- InGaZnO₄ (amorphous, quench rate = 270 K/ps), Ga atom (bonded to 4 O at 1.83 to 1.91 Å) (the lower in coupling of 2 such), pristine, quenched model 7: r2SCAN meta-GGA (remark: such values missed their lab check; a learned potential made the glass) ⁷¹Ga QCC (C_Q) 18.3 MHz, η_Q 0.59
- α-cristobalite SiO2(101) with 4.9 Si-H per nm², band of the bend of SiH bonded to three O (mixed with the motion of the slab's own bonds; 16 modes per cell), cell area 1.6 nm²: DFT (PBEsol) (remark: not checked against measurements; rough, from few k-points) I_IR per cell (in-plane, x + y) 4100 km/mol
- Mo(110) at a terrace loading of 0.9 F/nm², etch step *MoO2 + *F → MoO2F(g) (the Mo is an adatom, and takes F from the terrace), 1.12 nm² surface cell: RPBE//r2SCAN+rVV10 (remark: not checked against measurements; the open-shell product is less sure) largest cumulative energy rise from any state to a later one on the reaction and desorption pathway 3.42 eV